Relaxed structures from a DFT study of C on O's site next to Mg on Zr's site in ZrO2 (P21/c)

They can include metastable forms and reference structures, such as a clean host or a free molecule. Learned potentials proposed many of the starting structures, and made any amorphous part.

A periodic cell (CMgO95Zr47, charge +4), relaxed in HSE06:
144
Lattice="-4.2653 -10.3944 -5.2491 4.2653 -10.3944 5.2491 -11.1837 5.1972 5.2491" pbc="T T T"
Zr -3.361 -10.142 -3.743
O -4.944 -9.049 -2.743
O -4.486 -11.723 -2.507
O -4.487 -6.507 -2.52
O -2.612 -9.479 -1.856
O -7.716 -9.449 -1.918
O -2.612 -14.712 -1.838
O -2.619 -4.312 -1.81
Zr -6.116 -5.5 -1.561
Zr -6.046 -10.6 -1.538
Zr -3.856 -13.228 -1.128
Zr -8.98 -8.029 -1.098
Zr -3.818 -8.005 -1.1
Zr -3.939 -3.063 -0.974
O -2.091 -17.377 -0.875
O -7.234 -12.072 -0.781
O -2.139 -12.118 -0.836
O -12.43 -6.914 -0.803
O -2.121 -6.868 -0.759
O -7.3 -6.88 -0.746
O -0.273 -9.058 -0.179
O -0.131 -19.446 -0.068
O -5.403 -14.349 -0.112
O -0.175 -14.296 -0.129
O -5.34 -9.162 -0.11
O -10.527 -9.127 -0.104
O -5.449 -4.039 -0.072
O -10.528 -3.932 -0.12
O -0.268 -3.907 -0.131
O -4.871 -11.679 0.129
O -10.093 -6.476 0.123
O -4.934 -6.513 0.118
O -3.081 -13.933 0.746
O -8.159 -8.753 0.735
O -2.988 -8.738 0.796
O -13.295 -3.476 0.796
O -8.184 -3.545 0.771
O -3.032 -3.535 0.773
Zr -1.312 -18.015 1.05
Zr -1.427 -12.895 0.954
Zr -6.487 -12.766 1.102
Zr -11.652 -7.592 1.093
Zr -6.501 -7.602 1.107
Zr -1.371 -7.506 1.089
Zr -11.624 -2.38 1.091
Zr -6.522 -2.401 1.135
Zr 0.757 -10.037 1.248
Zr -1.265 -2.387 1.157
Zr 0.919 -15.361 1.538
Zr -9.391 -10.153 1.545
Zr -4.209 -10.194 1.502
Zr -9.407 -5 1.53
Zr 0.929 -4.985 1.517
Zr -4.241 0.196 1.529
Zr -4.299 -15.392 1.56
Zr -4.297 -5.025 1.568
O -2.594 -16.561 1.814
O -12.841 -6.085 1.813
O -2.545 -0.946 1.801
O -7.684 -11.289 1.87
O -2.225 -11.283 1.91
O -7.754 -6.205 1.95
O -2.59 -6.109 1.857
O -7.691 -0.925 1.861
O -5.841 -14.256 2.518
O -0.691 -14.164 2.523
O -10.958 -9.053 2.518
O -5.741 -9.072 2.487
O -10.958 -3.872 2.495
O -5.836 -3.866 2.525
O -0.679 -3.843 2.504
O -5.823 1.323 2.517
O -0.44 -9.052 2.567
O -5.384 -16.928 2.744
O -10.488 -11.674 2.75
O -5.307 -11.728 2.727
O -5.373 -6.524 2.734
O -0.259 -6.484 2.74
O -10.506 -1.342 2.732
O -5.353 -1.329 2.74
O -10.519 -6.531 2.768
O 0.437 -11.627 2.915
O 2.087 -10.198 3.097
O -8.692 -14.746 3.445
O -3.481 -14.686 3.369
O -3.46 -9.518 3.419
O -8.559 -9.372 3.427
O -8.621 -4.253 3.381
O -3.505 -4.291 3.409
O -8.633 0.894 3.418
C 1.543 -11.266 3.493
Zr -6.964 -15.813 3.742
Zr -12.069 -10.602 3.697
Zr -6.897 -10.622 3.696
Zr -12.127 -5.413 3.652
Zr -6.945 -5.392 3.743
Zr -1.827 -5.387 3.726
Zr -12.071 -0.219 3.723
Zr -6.925 -0.207 3.743
Zr -1.861 -10.59 3.815
Zr -4.66 -7.98 4.124
Zr -9.801 -2.772 4.091
Zr -9.868 2.385 4.136
Zr -9.803 -13.158 4.153
Zr -4.705 -13.232 4.155
Zr -9.807 -7.963 4.177
Zr 0.366 -7.857 4.243
Zr -4.686 -2.793 4.158
O 2.053 -12.019 4.347
O -8.111 -12.057 4.462
O -2.997 -12.094 4.489
O -2.956 -6.922 4.457
O -8.12 -1.698 4.471
O -8.259 -6.641 4.778
O -6.254 -9.107 5.117
O -6.255 -3.923 5.13
O -1.131 -9.135 5.16
O -0.647 -11.722 5.329
O -5.756 -6.477 5.301
O -10.982 -11.61 5.362
O -5.778 -11.647 5.351
O -0.654 -6.491 5.371
O -11.015 -6.428 5.383
O -10.947 -1.255 5.363
O -5.784 -1.251 5.38
O -10.955 3.91 5.382
O 1.283 -8.83 5.852
O -3.946 -8.704 6.028
O -9.04 -3.569 6.016
O -3.924 -3.484 6.04
O -9.1 1.696 6.019
O -9.081 -8.574 6.141
Zr -7.217 -7.713 6.274
Zr -2.274 -7.597 6.392
Zr -7.317 -2.364 6.359
Zr -5.099 -10.214 6.791
Zr -5.134 -4.96 6.752
O -8.573 -11.259 7.08
O -3.45 -6.1 7.085
O -8.571 -0.911 7.075
O -6.63 -3.788 7.734
O -6.681 -9.117 7.758
O -6.427 -6.56 7.85
Mg -7.216 -5.231 9.075

A periodic cell (CMgO95Zr47, charge +2), relaxed in HSE06:
144
Lattice="-4.2653 -10.3944 -5.2491 4.2653 -10.3944 5.2491 -11.1837 5.1972 5.2491" pbc="T T T"
Zr -3.377 -10.159 -3.74
O -4.944 -9.069 -2.745
O -4.47 -11.731 -2.494
O -4.473 -6.547 -2.514
O -7.75 -9.506 -1.866
O -2.609 -9.483 -1.855
O -2.588 -4.225 -1.862
O -2.619 -14.739 -1.805
Zr -6.072 -5.462 -1.553
Zr -6.047 -10.605 -1.536
Zr -3.811 -13.217 -1.081
Zr -8.965 -8.032 -1.105
Zr -3.807 -8.01 -1.097
O -2.061 -17.435 -0.89
O -7.245 -12.084 -0.798
O -2.107 -12.109 -0.801
O -12.431 -6.891 -0.786
O -7.268 -6.9 -0.783
O -2.107 -6.874 -0.762
O -0.131 -19.458 -0.071
O -5.38 -14.354 -0.11
O -0.214 -14.292 -0.126
O -10.536 -9.13 -0.113
O -5.364 -9.135 -0.123
O -0.239 -9.126 -0.111
O -5.408 -3.965 -0.12
O -10.525 -3.928 -0.112
O -0.258 -3.927 -0.115
O -4.919 -11.666 0.12
O -10.082 -6.467 0.119
O -4.923 -6.466 0.112
O -3.012 -3.416 0.672
O -3.069 -13.883 0.8
O -8.176 -8.722 0.752
O -3.023 -8.688 0.796
O -13.293 -3.501 0.797
O -8.188 -3.521 0.782
Zr -1.311 -18.008 1.076
Zr -6.492 -12.768 1.1
Zr -1.38 -12.792 1.076
Zr -11.65 -7.582 1.095
Zr -6.492 -7.577 1.097
Zr -1.352 -7.543 1.104
Zr -11.628 -2.376 1.114
Zr -6.505 -2.385 1.111
Zr -1.279 -2.424 1.18
Zr 0.797 -10.176 1.418
Zr -4.259 -15.378 1.549
Zr 0.915 -15.369 1.515
Zr -9.394 -10.161 1.527
Zr -4.251 -10.172 1.517
Zr -9.404 -4.986 1.534
Zr -4.25 -4.957 1.503
Zr 0.929 -4.992 1.529
Zr -4.244 0.198 1.516
O -2.542 -16.498 1.794
O -2.542 -11.265 1.82
O -12.864 -6.098 1.824
O -2.544 -6.056 1.816
O -2.517 -0.904 1.761
O -7.7 -11.303 1.859
O -7.733 -6.16 1.904
O -7.701 -0.915 1.859
O -0.697 -14.29 2.494
O -5.825 -14.249 2.516
O -10.974 -9.067 2.512
O -5.804 -9.042 2.511
O -10.961 -3.87 2.518
O -5.817 -3.861 2.497
O -0.657 -3.85 2.522
O -5.83 1.322 2.512
O -0.491 -9.051 2.551
O -5.362 -16.931 2.741
O -0.293 -11.762 2.703
O -10.494 -11.701 2.747
O -5.356 -11.715 2.749
O -10.527 -6.535 2.744
O -5.346 -6.502 2.725
O -5.362 -1.329 2.739
O -0.247 -6.51 2.761
O -10.509 -1.347 2.767
O -3.464 -4.246 3.349
O -8.641 -14.701 3.42
O -3.49 -14.7 3.402
O -3.467 -9.474 3.404
O -8.588 -9.411 3.378
O -8.628 -4.273 3.409
O -8.645 0.893 3.432
C 1.81 -11.468 3.472
Zr -6.938 -15.811 3.734
Zr -12.069 -10.609 3.715
Zr -6.921 -10.603 3.717
Zr -1.819 -10.627 3.736
O 1.689 -10.201 3.7
Zr -12.109 -5.419 3.682
Zr -6.932 -5.406 3.732
Zr -1.81 -5.396 3.723
Zr -12.088 -0.216 3.729
Zr -6.94 -0.223 3.74
Zr 0.328 -13.284 4.103
Zr -4.678 -7.991 4.134
Zr -4.688 -2.802 4.146
Zr -9.869 2.397 4.136
Zr -9.801 -13.174 4.16
Zr -4.704 -13.22 4.153
Zr -9.826 -8.006 4.16
Zr 0.391 -7.922 4.247
Zr -9.832 -2.814 4.152
O -2.991 -12.097 4.466
O -8.129 -12.044 4.491
O -2.976 -6.888 4.461
O -8.142 -1.725 4.492
O -8.225 -6.734 4.671
O -6.273 -9.096 5.145
O -1.132 -9.147 5.139
O -6.252 -3.931 5.122
O -0.652 -11.686 5.349
O -5.79 -6.471 5.327
O -11.097 3.903 5.329
O -10.973 -11.617 5.356
O -5.789 -11.644 5.375
O -0.635 -6.499 5.361
O -10.976 -6.442 5.361
O -10.944 -1.275 5.388
O -5.8 -1.265 5.371
O -9.035 -8.737 6
O -3.94 -8.696 6.036
O 1.202 -8.676 6.029
O -3.91 -3.505 6.01
O -9.113 1.718 6.048
O -9.051 -3.613 6.129
Zr -7.295 -7.646 6.337
Zr -2.247 -7.598 6.375
Zr -7.337 -2.386 6.369
Zr -5.117 -10.191 6.793
Zr -5.116 -4.982 6.759
O -8.586 -11.301 7.117
O -3.411 -6.091 7.083
O -8.563 -0.9 7.074
O -8.824 -6.446 7.537
O -6.645 -3.823 7.737
O -6.7 -9.092 7.767
O -6.228 -6.55 7.901
Mg -7.287 -5.215 9.019

A periodic cell (CMgO95Zr47, net moment 2 μB), relaxed in HSE06:
144
Lattice="-4.2653 -10.3944 -5.2491 4.2653 -10.3944 5.2491 -11.1837 5.1972 5.2491" pbc="T T T"
Zr -3.415 -10.236 -3.744
O -4.962 -9.072 -2.753
O -4.527 -11.699 -2.471
O -4.476 -6.531 -2.499
O -7.719 -9.575 -1.943
O -2.619 -9.494 -1.851
O -2.542 -4.166 -1.871
O -2.548 -14.665 -1.849
Zr -5.97 -10.579 -1.475
Zr -6.063 -5.425 -1.534
Zr -3.814 -13.218 -1.121
Zr -8.931 -8.054 -1.129
Zr -3.784 -8.004 -1.108
O -7.217 -12.088 -0.868
O -2.104 -17.262 -0.766
O -2.114 -12.083 -0.774
O -12.403 -6.891 -0.784
O -7.248 -6.923 -0.803
O -2.116 -6.863 -0.769
O -0.226 -19.497 -0.107
O -5.38 -14.311 -0.111
O -0.214 -14.315 -0.12
O -10.509 -9.138 -0.14
O -5.361 -9.137 -0.125
O -0.231 -9.14 -0.117
O -0.184 -3.98 -0.123
O -10.553 -3.946 -0.117
O -5.398 -3.924 -0.14
C -2.473 -1.006 -0.017
O -4.92 -11.65 0.145
O -10.056 -6.486 0.114
O -4.932 -6.457 0.125
O -8.157 -8.747 0.722
O -3.027 -3.537 0.718
O -3.042 -13.903 0.775
O -3.04 -8.701 0.778
O -13.352 -3.521 0.79
O -8.213 -3.535 0.765
Zr -1.344 -17.959 1.1
Zr -6.487 -12.775 1.09
Zr -1.346 -12.781 1.104
Zr -11.641 -7.581 1.094
Zr -6.492 -7.567 1.104
Zr -1.331 -7.586 1.109
Mg -1.207 -2.665 1.142
Zr -11.665 -2.381 1.116
Zr -6.544 -2.395 1.115
O -2.506 -0.961 1.29
Zr -4.253 -15.366 1.522
Zr 0.91 -15.351 1.529
Zr -9.393 -10.179 1.514
Zr -4.242 -10.17 1.539
Zr -9.42 -4.99 1.524
Zr -4.208 -4.953 1.512
Zr 0.913 -4.985 1.531
Zr -4.341 0.258 1.453
Zr 0.9 -10.193 1.557
O -2.548 -16.487 1.843
O -7.698 -11.304 1.833
O -2.555 -11.308 1.85
O -12.871 -6.121 1.84
O -7.726 -6.142 1.857
O -2.54 -6.116 1.852
O -7.722 -0.919 1.858
O -5.828 -14.253 2.499
O -0.671 -14.272 2.51
O -10.951 -9.065 2.493
O -5.818 -9.057 2.495
O -0.662 -9.09 2.501
O -10.977 -3.867 2.509
O -5.813 -3.861 2.495
O -5.825 1.337 2.482
O -0.609 -3.93 2.558
O -5.364 -16.934 2.742
O -10.498 -11.736 2.744
O -0.206 -6.559 2.745
O -5.36 -1.321 2.739
O -5.377 -11.724 2.752
O -0.228 -11.737 2.788
O -10.531 -6.528 2.75
O -5.381 -6.53 2.754
O -10.525 -1.332 2.76
O 1.726 -9.395 3.341
O -8.63 -14.68 3.399
O -3.5 -14.698 3.408
O -3.492 -9.484 3.407
O -8.605 -9.447 3.37
O -8.618 -4.271 3.366
O -3.477 -4.29 3.397
O -8.633 0.904 3.404
Zr -6.932 -15.823 3.729
Zr -12.067 -10.614 3.724
Zr -6.933 -10.607 3.723
Zr -1.815 -10.635 3.727
Zr -12.105 -5.421 3.727
Zr -6.931 -5.409 3.722
Zr -1.761 -5.402 3.713
Zr -12.07 -0.209 3.743
Zr -6.952 -0.227 3.73
Zr -4.721 -13.22 4.148
Zr 0.478 -8.009 4.139
Zr -4.678 -2.807 4.129
Zr -9.824 -13.206 4.166
Zr 0.414 -13.242 4.21
Zr -9.838 -8.01 4.152
Zr -4.696 -8.003 4.151
Zr -9.849 -2.839 4.153
Zr -9.859 2.389 4.167
O -8.151 -12.068 4.482
O -3.048 -12.094 4.463
O -3 -6.883 4.467
O -8.186 -6.813 4.542
O -8.152 -1.696 4.484
O -6.265 -9.122 5.125
O -1.126 -9.121 5.109
O -6.247 -3.934 5.122
O -10.98 3.915 5.297
O -5.823 -11.664 5.383
O -0.79 -11.666 5.391
O -10.95 -11.644 5.378
O -10.962 -6.472 5.392
O -5.816 -6.463 5.372
O -0.663 -6.446 5.363
O -10.947 -1.301 5.384
O -5.809 -1.275 5.367
O -9.043 -8.742 5.985
O -3.929 -8.699 6.032
O 1.188 -8.658 6.038
O -9.031 -3.598 5.99
O -3.922 -3.482 6.013
O -9.052 1.679 6.025
Zr -2.24 -7.551 6.333
Zr -7.377 -2.39 6.345
Zr -7.38 -7.575 6.366
Zr -5.142 -10.168 6.779
Zr -5.122 -4.971 6.764
O -8.602 -11.303 7.12
O -3.428 -6.084 7.083
O -8.581 -0.942 7.106
O -8.685 -6.276 7.318
O -6.7 -9.055 7.753
O -6.706 -3.879 7.763
O -6.234 -6.519 7.966
Zr -7.759 -5.369 8.986

A periodic cell (CMgO95Zr47, charge +4), relaxed in DD-r2SCAN (20.6% exact exchange):
144
Lattice="-4.2734 -10.3983 -5.2344 4.2734 -10.3983 5.2344 -11.1317 5.1992 5.2344" pbc="T T T"
Zr -3.367 -10.145 -3.732
O -4.946 -9.042 -2.729
O -4.474 -11.721 -2.506
O -4.473 -6.504 -2.517
O -7.714 -9.463 -1.894
O -2.63 -14.738 -1.809
O -2.63 -9.503 -1.827
O -2.631 -4.326 -1.789
Zr -6.1 -5.488 -1.556
Zr -6.032 -10.592 -1.53
Zr -3.85 -13.222 -1.125
Zr -8.959 -8.018 -1.094
Zr -3.81 -7.996 -1.096
Zr -3.932 -3.052 -0.971
O -2.066 -17.403 -0.897
O -2.117 -12.142 -0.855
O -7.201 -12.092 -0.794
O -12.376 -6.937 -0.823
O -7.263 -6.894 -0.76
O -2.097 -6.887 -0.776
O -0.274 -9.061 -0.169
O -0.137 -19.454 -0.063
O -5.394 -14.35 -0.106
O -0.181 -14.3 -0.122
O -5.33 -9.157 -0.104
O -10.504 -9.126 -0.097
O -5.437 -4.033 -0.067
O -10.503 -3.928 -0.114
O -0.275 -3.904 -0.127
O -4.85 -11.672 0.123
O -10.056 -6.469 0.12
O -4.909 -6.504 0.115
O -3.09 -13.901 0.767
O -8.146 -8.729 0.75
O -2.99 -8.712 0.816
O -8.171 -3.518 0.788
O -3.031 -3.51 0.785
O -13.274 -3.443 0.819
Zr -1.3 -18.02 1.048
Zr -1.419 -12.894 0.958
Zr -6.463 -12.769 1.102
Zr -11.613 -7.593 1.092
Zr -6.472 -7.604 1.104
Zr -1.356 -7.509 1.087
Zr -11.584 -2.379 1.087
Zr -6.496 -2.398 1.133
Zr 0.767 -10.042 1.246
Zr -1.258 -2.383 1.153
Zr 0.924 -15.367 1.533
Zr -9.357 -10.154 1.541
Zr -4.187 -10.199 1.5
Zr -9.375 -5 1.527
Zr 0.931 -4.985 1.513
Zr -4.225 0.199 1.528
Zr -4.281 -15.396 1.552
Zr -4.276 -5.024 1.565
O -2.56 -16.537 1.788
O -7.638 -11.263 1.848
O -12.778 -6.054 1.786
O -2.553 -6.08 1.831
O -7.641 -0.889 1.831
O -2.518 -0.922 1.784
O -2.205 -11.259 1.885
O -7.714 -6.188 1.935
O -5.821 -14.254 2.517
O -0.687 -14.159 2.523
O -5.718 -9.069 2.486
O -10.923 -9.048 2.519
O -10.924 -3.864 2.494
O -5.813 -3.859 2.523
O -0.673 -3.837 2.503
O -5.802 1.333 2.516
O -0.439 -9.058 2.562
O -5.35 -16.93 2.732
O -10.439 -11.674 2.739
O -5.273 -11.73 2.715
O -5.34 -6.524 2.725
O -0.236 -6.488 2.725
O -10.457 -1.336 2.718
O -5.319 -1.325 2.73
O -10.472 -6.529 2.758
O 0.454 -11.625 2.903
O 2.076 -10.175 3.118
O -3.473 -14.707 3.378
O -3.453 -9.542 3.435
O -8.53 -9.38 3.437
O -8.598 -4.265 3.387
O -3.496 -4.31 3.422
O -8.614 0.876 3.432
O -8.676 -14.774 3.461
C 1.554 -11.26 3.487
Zr -12.077 -5.403 3.644
Zr -6.928 -15.806 3.733
Zr -12.018 -10.596 3.688
Zr -6.859 -10.614 3.688
Zr -6.909 -5.382 3.735
Zr -1.8 -5.381 3.717
Zr -12.018 -0.208 3.713
Zr -6.89 -0.195 3.734
Zr -1.831 -10.584 3.801
Zr -9.762 -13.154 4.142
Zr -4.673 -13.225 4.142
Zr -4.629 -7.974 4.114
Zr -9.757 -2.761 4.08
Zr -4.656 -2.783 4.148
Zr -9.824 2.401 4.125
Zr -9.767 -7.953 4.169
Zr 0.392 -7.86 4.222
O 2.081 -12.024 4.316
O -8.051 -12.082 4.427
O -2.909 -6.943 4.423
O -8.06 -1.716 4.438
O -2.943 -12.121 4.453
O -8.22 -6.633 4.77
O -6.222 -9.105 5.108
O -1.109 -9.133 5.148
O -6.221 -3.92 5.122
O -0.611 -11.714 5.311
O -10.92 -11.609 5.342
O -5.73 -11.641 5.331
O -5.717 -6.472 5.286
O -0.619 -6.485 5.349
O -10.884 -1.248 5.342
O -10.963 -6.426 5.366
O -5.739 -1.242 5.361
O -10.896 3.92 5.359
O 1.293 -8.809 5.855
O -3.929 -8.672 6.035
O -8.998 -3.548 6.015
O -3.907 -3.455 6.048
O -9.071 1.732 6.027
O -9.048 -8.549 6.146
Zr -7.179 -7.708 6.265
Zr -7.268 -2.362 6.343
Zr -2.238 -7.595 6.374
Zr -5.097 -4.961 6.736
Zr -5.059 -10.212 6.771
O -8.501 -11.231 7.039
O -3.394 -6.069 7.045
O -8.5 -0.879 7.034
O -6.636 -9.107 7.742
O -6.59 -3.782 7.721
O -6.382 -6.548 7.831
Mg -7.166 -5.223 9.055

A periodic cell (CMgO95Zr47, charge +2), relaxed in DD-r2SCAN (20.6% exact exchange):
144
Lattice="-4.2734 -10.3983 -5.2344 4.2734 -10.3983 5.2344 -11.1317 5.1992 5.2344" pbc="T T T"
Zr -3.386 -10.169 -3.735
O -4.948 -9.069 -2.735
O -4.46 -11.737 -2.498
O -4.461 -6.548 -2.514
O -2.638 -14.772 -1.778
O -7.75 -9.531 -1.845
O -2.628 -9.512 -1.831
O -2.597 -4.236 -1.843
Zr -6.06 -5.458 -1.552
Zr -6.035 -10.604 -1.533
Zr -3.806 -13.217 -1.082
Zr -8.945 -8.03 -1.104
Zr -3.802 -8.007 -1.097
O -2.039 -17.468 -0.911
O -7.21 -12.111 -0.817
O -2.085 -12.14 -0.824
O -12.379 -6.919 -0.806
O -7.233 -6.925 -0.803
O -2.088 -6.898 -0.782
O -0.14 -19.474 -0.072
O -5.373 -14.362 -0.106
O -0.22 -14.301 -0.121
O -10.514 -9.136 -0.109
O -5.357 -9.139 -0.12
O -0.245 -9.131 -0.107
O -5.399 -3.967 -0.117
O -10.504 -3.931 -0.109
O -0.265 -3.93 -0.111
O -4.897 -11.668 0.111
O -10.045 -6.468 0.111
O -4.902 -6.465 0.105
O -3.013 -3.404 0.685
O -3.078 -13.861 0.818
O -8.165 -8.704 0.764
O -3.031 -8.665 0.812
O -13.273 -3.475 0.815
O -8.176 -3.504 0.791
Zr -1.302 -18.02 1.07
Zr -6.467 -12.778 1.095
Zr -1.372 -12.802 1.072
Zr -11.611 -7.59 1.091
Zr -6.468 -7.585 1.091
Zr -1.342 -7.552 1.099
Zr -11.59 -2.381 1.108
Zr -6.483 -2.391 1.106
Zr -1.272 -2.427 1.173
Zr 0.798 -10.186 1.414
Zr -4.242 -15.391 1.538
Zr 0.915 -15.378 1.509
Zr -9.363 -10.17 1.52
Zr -4.235 -10.181 1.51
Zr -9.374 -4.992 1.526
Zr -4.231 -4.965 1.498
Zr 0.929 -4.999 1.524
Zr -4.227 0.193 1.51
O -2.492 -0.886 1.74
O -2.508 -16.479 1.764
O -7.655 -11.284 1.834
O -2.506 -11.241 1.788
O -12.803 -6.075 1.794
O -2.51 -6.037 1.791
O -7.657 -0.894 1.832
O -7.692 -6.146 1.883
O -5.805 -14.253 2.512
O -0.693 -14.292 2.491
O -10.941 -9.069 2.51
O -0.495 -9.061 2.542
O -5.786 -9.043 2.506
O -10.929 -3.869 2.514
O -5.797 -3.86 2.492
O -0.652 -3.851 2.519
O -5.811 1.324 2.507
O -5.328 -16.94 2.725
O -0.273 -11.77 2.69
O -10.447 -11.708 2.732
O -5.322 -11.721 2.732
O -10.481 -6.539 2.731
O -5.314 -6.507 2.711
O -0.225 -6.522 2.745
O -10.463 -1.347 2.75
O -5.331 -1.332 2.725
O -8.621 -14.73 3.431
O -3.484 -14.73 3.407
O -3.465 -9.505 3.414
O -8.563 -9.429 3.385
O -8.604 -4.288 3.409
O -3.457 -4.273 3.359
O -8.625 0.871 3.44
C 1.815 -11.447 3.49
Zr -6.902 -15.812 3.721
Zr -12.021 -10.61 3.704
Zr -6.884 -10.601 3.705
Zr -1.797 -10.625 3.723
O 1.67 -10.184 3.713
Zr -12.061 -5.415 3.671
Zr -6.897 -5.4 3.719
Zr -1.784 -5.398 3.712
Zr -12.038 -0.21 3.717
Zr -6.905 -0.218 3.728
Zr 0.338 -13.282 4.095
Zr -9.762 -13.176 4.145
Zr -4.676 -13.221 4.136
Zr -9.785 -8.001 4.149
Zr -4.651 -7.991 4.121
Zr -9.79 -2.809 4.136
Zr -4.659 -2.797 4.132
Zr -9.824 2.403 4.124
Zr 0.418 -7.934 4.223
O -2.948 -12.127 4.427
O -2.933 -6.915 4.425
O -8.073 -12.071 4.456
O -8.087 -1.745 4.461
O -8.181 -6.736 4.655
O -1.112 -9.153 5.124
O -6.244 -9.099 5.134
O -6.219 -3.933 5.11
O -0.628 -11.688 5.329
O -10.913 -11.621 5.333
O -5.749 -6.47 5.308
O -0.603 -6.501 5.335
O -10.92 -6.443 5.34
O -5.756 -1.263 5.349
O -11.04 3.905 5.302
O -5.744 -11.645 5.351
O -10.885 -1.274 5.365
O -9.005 -8.71 6.005
O -3.921 -8.677 6.037
O 1.206 -8.656 6.033
O -3.892 -3.481 6.013
O -9.012 -3.601 6.124
O -9.083 1.743 6.053
Zr -7.254 -7.645 6.326
Zr -2.212 -7.605 6.352
Zr -7.291 -2.392 6.351
Zr -5.074 -4.988 6.737
Zr -5.08 -10.197 6.77
O -3.354 -6.069 7.039
O -8.497 -0.878 7.034
O -8.518 -11.28 7.076
O -8.751 -6.415 7.546
O -6.658 -9.088 7.749
O -6.603 -3.826 7.718
O -6.168 -6.551 7.876
Mg -7.229 -5.219 8.989

A periodic cell (CMgO95Zr47, net moment 2 μB), relaxed in DD-r2SCAN (20.6% exact exchange):
144
Lattice="-4.2734 -10.3983 -5.2344 4.2734 -10.3983 5.2344 -11.1317 5.1992 5.2344" pbc="T T T"
Zr -3.416 -10.242 -3.732
O -4.961 -9.073 -2.741
O -4.51 -11.706 -2.471
O -4.465 -6.532 -2.494
O -7.716 -9.588 -1.919
O -2.549 -4.174 -1.85
O -2.564 -14.69 -1.823
O -2.631 -9.515 -1.825
Zr -5.961 -10.585 -1.481
Zr -6.049 -5.419 -1.527
Zr -3.809 -13.217 -1.115
Zr -8.912 -8.047 -1.122
Zr -3.78 -8.002 -1.103
O -7.189 -12.108 -0.876
O -2.087 -17.286 -0.775
O -2.094 -12.108 -0.787
O -12.355 -6.912 -0.797
O -7.213 -6.943 -0.817
O -2.1 -6.88 -0.779
O -0.228 -19.504 -0.101
O -5.372 -14.319 -0.102
O -0.222 -14.32 -0.11
O -10.487 -9.141 -0.13
O -5.353 -9.143 -0.122
O -0.237 -9.143 -0.108
O -0.194 -3.977 -0.112
O -10.53 -3.948 -0.108
O -5.386 -3.924 -0.13
C -2.456 -0.99 0.01
O -4.898 -11.653 0.137
O -10.018 -6.485 0.11
O -4.909 -6.455 0.121
O -8.145 -8.729 0.738
O -3.021 -3.517 0.734
O -3.046 -13.884 0.796
O -3.044 -8.682 0.796
O -13.323 -3.5 0.807
O -8.201 -3.513 0.781
Zr -1.333 -17.969 1.1
Zr -6.462 -12.782 1.089
Zr -1.337 -12.789 1.105
Zr -11.6 -7.588 1.094
Zr -6.465 -7.574 1.1
Zr -1.323 -7.591 1.109
Zr -11.624 -2.384 1.117
Zr -6.52 -2.398 1.115
Mg -1.202 -2.657 1.155
O -2.484 -0.949 1.324
Zr -4.236 -15.376 1.521
Zr 0.912 -15.36 1.527
Zr -9.361 -10.185 1.512
Zr -4.226 -10.178 1.533
Zr -9.387 -4.995 1.522
Zr -4.189 -4.957 1.511
Zr 0.912 -4.987 1.529
Zr -4.321 0.252 1.459
Zr 0.901 -10.199 1.557
O -2.517 -16.471 1.823
O -7.654 -11.288 1.814
O -2.523 -11.287 1.827
O -12.809 -6.1 1.82
O -7.681 -6.125 1.836
O -2.51 -6.097 1.833
O -7.676 -0.895 1.836
O -5.808 -14.255 2.501
O -0.664 -14.272 2.514
O -10.918 -9.066 2.495
O -5.798 -9.057 2.493
O -0.657 -9.09 2.503
O -10.942 -3.865 2.51
O -5.792 -3.859 2.494
O -5.806 1.34 2.485
O -0.606 -3.925 2.558
O -5.331 -16.941 2.732
O -10.45 -11.739 2.735
O -5.342 -11.728 2.739
O -0.187 -6.56 2.735
O -10.482 -6.53 2.741
O -5.345 -6.532 2.741
O -10.477 -1.331 2.749
O -5.329 -1.321 2.731
O -0.209 -11.739 2.784
O 1.726 -9.408 3.344
O -8.606 -14.703 3.409
O -3.492 -14.723 3.42
O -8.579 -9.464 3.377
O -3.485 -9.508 3.417
O -8.591 -4.287 3.371
O -3.469 -4.311 3.409
O -8.611 0.886 3.416
Zr -6.896 -15.822 3.721
Zr -12.018 -10.612 3.716
Zr -6.896 -10.603 3.715
Zr -1.795 -10.631 3.721
Zr -12.054 -5.416 3.72
Zr -6.894 -5.404 3.712
Zr -1.741 -5.397 3.707
Zr -12.019 -0.201 3.737
Zr -6.917 -0.22 3.724
Zr -4.693 -13.219 4.138
Zr -9.796 -8.007 4.144
Zr -4.666 -7.999 4.14
Zr 0.491 -8.005 4.131
Zr -9.805 -2.835 4.142
Zr -4.65 -2.801 4.12
Zr -9.78 -13.203 4.156
Zr 0.429 -13.237 4.206
Zr -9.817 2.396 4.16
O -3.005 -12.119 4.433
O -2.956 -6.907 4.439
O -8.095 -12.088 4.456
O -8.134 -6.826 4.52
O -8.097 -1.714 4.456
O -6.233 -9.125 5.118
O -1.107 -9.126 5.105
O -6.214 -3.936 5.114
O -0.631 -6.446 5.346
O -10.923 3.919 5.282
O -5.777 -11.664 5.364
O -0.76 -11.668 5.377
O -10.89 -11.645 5.36
O -10.902 -6.471 5.376
O -5.771 -6.462 5.353
O -10.888 -1.297 5.367
O -5.765 -1.271 5.35
O -9.004 -8.731 5.981
O -3.909 -8.68 6.036
O 1.2 -8.649 6.039
O -8.99 -3.587 5.985
O -3.902 -3.461 6.016
O -9.017 1.7 6.029
Zr -7.332 -7.581 6.35
Zr -2.207 -7.559 6.319
Zr -7.329 -2.394 6.329
Zr -5.08 -4.976 6.746
Zr -5.102 -10.175 6.763
O -3.373 -6.064 7.047
O -8.536 -11.288 7.089
O -8.517 -0.924 7.072
O -8.628 -6.274 7.298
O -6.657 -9.054 7.74
O -6.662 -3.877 7.746
O -6.179 -6.519 7.942
Zr -7.7 -5.365 8.965
